Computed values

According to r2SCAN+rVV10, a surface Ge atom (bonded to H and 2 Ge, and to F of the adsorbate; level with the adsorbate-free surface's top heavy atom) beside reacted NF3 (split into F2N (on Ge) and F (on Ge)) on H-terminated Ge(100)-(2×1) (one H per dimer atom) (coverage 0.78 per nm²) (remark: other products may be lower) has a germanium–hydrogen bond length of 1.54 Å, a Ge-Ge bond distance of 2.43 Å and a substrate–adsorbate bond distance d(Ge–F) of 1.77 Å.